Simulation summary

We ran r²SCAN on Pt₈AuB₅ in C2/m, No. 12 and found that its PDOS(EF) of platinum 5d orbitals per eV per atom of Pt is 0.15, its PDOS(EF) of gold 5d orbitals per eV per atom of Au is 0.055 and its PDOS(EF) of boron 2p orbitals per eV per atom of B is 0.14.
We ran r2SCAN+rVV10 on Sn₂SbTe in I4₁/amd, No. 141 and found that its PDOS(EF) of tin 5s orbitals per eV per atom of Sn is 0.14, its PDOS(EF) of tin 5p orbitals per eV per atom of Sn is 0.20, its PDOS(EF) of antimony 5s orbitals per eV per atom of Sb is 0.024, its PDOS(EF) of antimony 5p orbitals per eV per atom of Sb is 0.44, its PDOS(EF) of tellurium 5s orbitals per eV per atom of Te is 0.015 and its PDOS(EF) of tellurium 5p orbitals per eV per atom of Te is 0.28.
We ran r²SCAN on Ti₄AlC₃ in P6₃/mmc, No. 194 and found that its PDOS(EF) of titanium 3d orbitals per eV per atom of Ti is 0.39, its PDOS(EF) of aluminum 3p orbitals per eV per atom of Al is 0.14 and its PDOS(EF) of carbon 2p orbitals per eV per atom of C is 0.028.
We ran r²SCAN on Fe₂NiAl in P4/mmm, No. 123 and found that its PDOS(EF) of iron 3d orbitals per eV per atom of Fe is 0.80, its PDOS(EF) of nickel 3d orbitals per eV per atom of Ni is 0.74 and its PDOS(EF) of aluminum 3p orbitals per eV per atom of Al is 0.28.
We ran r²SCAN on ScV2Ru3 in P4/mmm and found that its PDOS(EF) of scandium 3d orbitals per eV per atom of Sc is 0.22, its PDOS(EF) of vanadium 3d orbitals per eV per atom of V is 1.29 and its PDOS(EF) of ruthenium 4d orbitals per eV per atom of Ru is 0.39.
When CaYPd2 in P4/mmm is calculated with r²SCAN, the PDOS(EF) of calcium 3d orbitals per eV per atom of Ca is 0.40, the PDOS(EF) of yttrium 4d orbitals per eV per atom of Y is 0.68 and the PDOS(EF) of palladium 4d orbitals per eV per atom of Pd is 0.12.
We ran r²SCAN on WNi₂Ir₂ in C2/m, No. 12 and found that its PDOS(EF) of tungsten 5d orbitals per eV per atom of W is 0.70, its PDOS(EF) of nickel 3d orbitals per eV per atom of Ni is 1.21 and its PDOS(EF) of iridium 5d orbitals per eV per atom of Ir is 0.97.
We ran r2SCAN+rVV10 on La₄SnPTe₂ in P2/m, No. 10 and found that its PDOS(EF) of tellurium 5p orbitals per eV per atom of Te is 0.058.